Computed values

| crystal | space group | system | method | electronic density of states near the Fermi level (within about 0.4 eV) [states/eV per atom] |
|---|---|---|---|---|
| In₅CaO₈ | F4̄3m | Sn incorporated on the In sublattice (4-fold site), 1 in 20 | r²SCAN+SOC | 0.076 |
| Hf4Ti2CN5 | P1 | neutral Hf vacancy (site 2 of 4), 24-atom cell | DFT-r2SCAN | 0.270 |
| In₃CuCo | P3m1 | Sn incorporated on the In sublattice (next to 3 Co and 3 Cu), 1 in 18 | DFT-HSE06 | 0.299 |
| Zr₅BSn₃ | P6₃/mcm | - | r²SCAN+SOC | 0.580 |
| CuLaO₃ | R3̄c | Cd incorporated on the Cu sublattice, 12.5% Cd | AM05 | 0.264 |
| Al₃NiCoIrZr₃ | P3 | neutral antisite Ir on the Al sublattice, 27-atom cell | DFT-PBEsol | 0.647 |
| Cu₅Rh₄ | I4/mmm | neutral Cu vacancy (next to 4 Cu and 8 Rh), 27-atom cell | DFT-PBEsol | 1.151 |
| Sn₂In₃IrLa₃ | P31m | neutral antisite Ir on the In sublattice, 27-atom cell | DFT-PBEsol | 0.483 |